First-principles data

At the r2SCAN+rVV10 level, a freestanding HfO2 membrane with (001) faces and 6 cation layers, derived from the polar oIII polymorph (Pca2_1) (polar along c, each face carrying 4 H2O per 26 Å² cell, with 1 H⁺ fewer on the positive face and 1 more on the negative face) (remark: not checked against measurements) shows a change from the bulk in the spacing between cation layers 1 and 2 (counted from the polarization's positive face) of -0.2 %, a change from the bulk in the spacing between cation layers 2 and 3 (counted from the polarization's positive face) of -0.5 %, a change from the bulk in the spacing between cation layers 3 and 4 (counted from the polarization's positive face) of -0.2 %, a change from the bulk in the spacing between cation layers 4 and 5 (counted from the polarization's positive face) of 0.0 % and a change from the bulk in the spacing between cation layers 5 and 6 (counted from the polarization's positive face) of -0.8 %.

At the r2SCAN+rVV10 level, a freestanding ZrO2 membrane with (001) faces and 6 cation layers, derived from the polar oIII polymorph (Pca2_1) (polar axis c, with 1 × (3 O replaced by 2 N) on each face per 27 Å² cell, faces named by its polarization as cut) (remark: not checked against measurements; the film left that phase as it relaxed, and what it became depends on the search) shows a change from the bulk in the spacing between cation layers 1 and 2 (counted from the polarization's positive face) of -0.4 %, a change from the bulk in the spacing between cation layers 2 and 3 (counted from the polarization's positive face) of -8.9 %, a change from the bulk in the spacing between cation layers 3 and 4 (counted from the polarization's positive face) of 12.2 %, a change from the bulk in the spacing between cation layers 4 and 5 (counted from the polarization's positive face) of -12.3 % and a change from the bulk in the spacing between cation layers 5 and 6 (counted from the polarization's positive face) of 2.8 %.

At the r2SCAN+rVV10 level, a free-standing (100) film of 6 cation layers cut from antipolar orthorhombic (Pbca) Hf0.5Zr0.5O2 (indexed on a 10.0 × 5.2 × 5.1 Å cell, Hf and Zr in alternate planes, with 2 H2O taken up on each face per 27 Å² cell) (remark: not checked against measurements) shows a change from the bulk in the spacing between cation layers 1 and 2 (counted from the surface, mean of both faces) of -0.1 %, a change from the bulk in the spacing between cation layers 2 and 3 (counted from the surface, mean of both faces) of -0.1 % and a change from the bulk in the spacing between cation layers 3 and 4 (counted from the surface, mean of both faces) of 0.1 %.